Calculated properties

Q: What does harmonic transition-state theory on optB88-vdW//rev-vdW-DF2 give for the loss of one I atom from adsorbed MoOI3 to the Mo(110) surface, leaving MoOI2* and I*, at a silicon precoverage of 14.3 atoms per nm² (surface cell area 1.12 nm²) (remark: the same calculation in rev-vdW-DF2 missed its lab check on clean surfaces' barriers; the surface itself rearranges)?
A: The log10 of the backward rate constant in site⁻¹ s⁻¹ at 300 °C and unit coverages is 9.1.

Q: What does harmonic transition-state theory on rev-vdW-DF2 give for the dissociation of MoO(NH3)Cl4* into MoOCl4* and NH3* on Mo/N-terminated β-Mo2N(001) (remark: this method missed its lab check on barriers; the program warned about an electronic state; only an estimate, as no saddle converged; further bonds break past the saddle)?
A: The log10 of the backward rate constant in site⁻¹ s⁻¹ at 300 °C and unit coverages is -1.7.

Task: estimate the harmonic transition-state theory on rev-vdW-DF2 result for the reaction HCl* + O* → OH* + Cl* on Al-terminated θ-CuAl2(001) (remark: this method missed its lab check on barriers; a lower minimum than the products' lies just after the saddle; no saddle, as the path falls straight to the products).
Answer: log10 of the backward rate constant in site⁻¹ s⁻¹ at 300 °C and unit coverages 7.3

Q: What does harmonic transition-state theory on r²SCAN+rVV10//rev-vdW-DF2 give for the reaction Rh(CH3C(O)CC(CH3)O)(acac)2* → Rh(acac)2* + CH3C(O)CC(CH3)O* on Al/Rh-terminated RhAl(110) (acac: acetylacetonate) (remark: the same calculation in rev-vdW-DF2 missed its lab check on barriers; the barrier may be too low, as DFT didn't follow the whole path; the barrier may be far too high, as the path may not begin at the reactant's lowest pose; the saddle is mainly another motion than the bond's breaking)?
A: The log10 of the backward rate constant in site⁻¹ s⁻¹ at 300 °C and unit coverages is 1.1.